Computed values

Task: estimate the rev-vdW-DF2 result for SiH₂Cl(ads) → SiH₂(ads) + Cl(ads) on NiSi(111) with mixed Ni/Si termination (remark: this method missed its lab check).
Answer: activation energy (E_a) relative to the adsorbed reactant state 0.37 eV

Q: What does LC-ωPBE-D3(BJ)/SMD//B3LYP-D4 give for the aqueous cleavage of the Si-N bond of Si(NH2)2(OH)-N(SiH3)2 (a cluster model of silicon nitride) by OH⁻ (3 further explicit waters, etchant at 1 mol/L, associative path) (remark: this method missed its lab check)?
A: The reactant-complex free energy at 25 °C, referenced to the free reactants is -5.1 kJ/mol, the ΔG_TS1 relative to the sum of the isolated reactants (Si–O bond making, T = 25 °C) is 57.4 kJ/mol, the ΔG of the adduct intermediate with respect to the separate reactants at 25 °C is 30.4 kJ/mol, the Gibbs free energy of TS2 (Si–N bond cleavage) relative to the separated reactants at 25 °C is 56.8 kJ/mol and the relative Gibbs energy of the post-reaction complex (25 °C, separated reactants as zero) is -17.8 kJ/mol.

Q: What does LAK on r2SCAN geometries give for a Zn atom (bonded to 3 O and 1 H; to 3 O without the defect; 1.83 Å from the defect) at interstitial H (charge -1; as H on metal; nearest metals Ga at 1.7 Å, Zn at 1.8 Å, Ga at 3.1 Å, In at 3.4 Å and In at 3.5 Å) in amorphous InGaZnO4 of low density (4.75 g/cm³) (remark: such values missed their lab check; a learned potential made the glass; usually not the lowest form at this charge; the sign means little, as η is near 1)?
A: The ⁶⁷Zn quadrupolar coupling constant C_Q is 49.9 MHz.

Q: What does DFT-PBEsol give for Ni at the Rh(111)/TiN(111) coincidence interface with Ti-terminated TiN (1 solute per 1.00 nm², 16:13 surface unit cell match, twist angle 13.9°, TiN strain -0.4% and -0.4%) (remark: not checked against measurements; an idealized interface, with no sites tried inside the TiN)?
A: The E_seg,min (from a bulk Rh substitutional site, negative if bound) is -0.22 eV.

Task: estimate the r2SCAN+rVV10 result for Ge-substituted Pca2₁ ZrO₂, 6.25% of cation sites ((111) film, -2% biaxial strain, one Zr₃₀Ge₂O₆₄ SQS) (remark: not checked against measurements).
Answer: cell length a 5.262 Å, unit-cell parameter b 5.004 Å and cell length c 5.037 Å

Q: What does r2SCAN+rVV10//rev-vdW-DF2 give for the elementary step *Al(N(CH₃)₂)(acac) → *Al(N(CH₃)₂) + *acac on the Al/Ni termination of NiAl(110) (acac: acetylacetonate) (remark: the same calculation in rev-vdW-DF2 missed its lab check)?
A: The activation energy (E_a) relative to the adsorbed reactant state is 2.04 eV.

Task: estimate the DFT (r2SCAN) result for m-ZrO₂ (space group P21/c) with substitutional Gd at 6.25% and Si at 3.12% of cation sites plus charge-compensating vacancies at 1.56% of O sites (0 GPa, Zr₂₉Gd₂SiO₆₃ quasirandom supercell, single configuration) (remark: not checked against measurements).
Answer: pseudocubic lattice parameter, shortest axis 5.183 Å, pseudocubic lattice parameter b_pc, with a_pc ≤ b_pc ≤ c_pc 5.211 Å and longest pseudocubic axis 5.379 Å

Task: estimate the a collision-limit estimate on r2SCAN-D4//PBE0-D3(BJ) result for the gas-phase reaction SnCl3(NHMe) → SnCl3 + NHMe (remark: not checked against measurements).
Answer: maximum possible log10 k∞ at 200 °C, k∞ in s⁻¹ -7.7, maximum possible log10 k∞ at 300 °C, k∞ in s⁻¹ -3.1 and maximum possible log10 k∞ at 400 °C, k∞ in s⁻¹ 0.2

Q: What does r2SCAN+rVV10 give for an N atom (in C6H16HfN2; bonded to 2 C and Hf; one of 2 alike) of the adsorbed product of the step O-H* + O-Hf(NEtMe)3* → (O)2Hf(NEtMe)2* + HNEtMe (earlier: Hf(NEtMe)4 binds at O-H and loses NEtMe as HNEtMe) on hydroxyl-covered hexagonal La₂O₃(0001) bearing 10.0 OH groups per square nanometer (θ = 0.83 nm⁻²) (remark: one of several forms of this termination; the surface is metastable, as it has a lower form; the product may have lower forms)?
A: The r(N-C) is 1.44 Å, the r(N-Hf) is 2.11 Å and the height z (z = 0 at the top heavy atom of the adsorbate-free surface) is 2.8 Å.

Q: What does harmonic transition-state theory on optB88-vdW//rev-vdW-DF2 give for CHNH(a) → CH(a) + NH(a) on the (110) face of CsCl-prototype RuSi terminated by both Ru and Si (remark: the same calculation in rev-vdW-DF2 missed its lab check on barriers)?
A: The log10 k_fwd (s⁻¹) at 200 °C is 0.3, the log10 k_fwd (s⁻¹) at 300 °C is 2.4, the log10 k_fwd (s⁻¹) at 400 °C is 3.9 and the common logarithm of the rate constant of the back reaction in s⁻¹ per site, at 300 °C and unit coverages is 1.6.

Q: What does DFT (r2SCAN) give for interstitial H in amorphous In-Ga-Zn oxide (In:Ga:Zn = 1:3:2) (charge -1, with H bonded to Ga at 1.64 Å, Zn at 1.76 Å, and 2.50 Å from the nearest O) (remark: a learned potential made the glass; this method's wavenumbers just missed their lab check)?
A: The highest harmonic vibrational frequency of H is 1718 cm^-1 and the Bader net charge on hydrogen is -0.44 e.

Q: What does transition-state theory on rev-vdW-DF2//r2SCAN+rVV10 give for the reaction [C2H3O2]* + HfCp2Me2 → Me* + [C2H3O2]Hf(C5H5)2Me (HfCp2Me2 = bis(cyclopentadienyl)dimethylhafnium) at a full inhibitor layer of acetic acid (bound by AcOH + OH* → C2H3O2* + H2O; 3.4 per nm²), less one molecule per cell, on amorphous SiO₂ surface with an OH density of 4.1 nm⁻² (1.45 nm² periodic slab, gas held at 10 Pa) (remark: not checked against measurements; from a constrained structure, not a true saddle; one patch of a glass that a learned potential made; the slab has a lower form; the true top may be higher; with estimated vibrations)?
A: The log10 of the net rate per site in s⁻¹ at 150 °C, ignoring competing reactions is -15.3, the log10 of the net rate per site in s⁻¹ at 250 °C, ignoring competing reactions is -12.7 and the log10 of the net rate per site in s⁻¹ at 350 °C, ignoring competing reactions is -11.0.

Task: estimate the scalar-relativistic PBE0 result for an isolated pair of neutral Ba and Pb atoms (lowest electronic state found, relative to the separate atoms) (remark: not checked against measurements; lacks spin-orbit coupling, which matters here).
Answer: interaction potential at an internuclear distance of 1.2 Å 169.5 eV, interaction potential at an internuclear distance of 1.3 Å 115.6 eV, interaction potential at an internuclear distance of 1.4 Å 80.07 eV, interaction potential at an internuclear distance of 1.5 Å 55.88 eV, interaction potential at an internuclear distance of 1.6 Å 39.08 eV and interaction potential at an internuclear distance of 1.8 Å 18.84 eV

Q: What does a collision-limit estimate on ωB97M-V//PBE0-D3(BJ) give for the gas-phase reaction GeH3Cl → GeH2Cl + H (remark: not checked against measurements)?
A: The maximum possible log10 k∞ at 200 °C, k∞ in s⁻¹ is -20.7, the maximum possible log10 k∞ at 300 °C, k∞ in s⁻¹ is -14.0 and the maximum possible log10 k∞ at 400 °C, k∞ in s⁻¹ is -9.4.

Task: estimate the r2SCAN+rVV10 result for Si-substituted Pca2₁ Hf₀.₅Zr₀.₅O₂, 6.25% of cation sites ((001) layer, -2% biaxial strain, one quasi-random Hf₁₅Zr₁₅Si₂O₆₄ structure, lowest polarization-inversion path found with no constraint on the path, 32 formula units) (remark: not checked against measurements; the path passes a structure below both polar states).
Answer: ferroelectric switching energy barrier 1.6 meV per formula unit

Task: estimate the DFT (LDA) result for KTaO₃ (perovskite) ((001) film at 0% biaxial strain, space group Pm-3m, pseudocubic axes a ≤ b) (remark: the same calculation in PBEsol on the r2SCAN+rVV10 structure missed its lab check).
Answer: clamped-ion permittivity ε_∞,a 5.48, high-frequency relative permittivity ε_∞ in the b direction 5.48 and cc component of the high-frequency dielectric tensor ε_∞ 5.48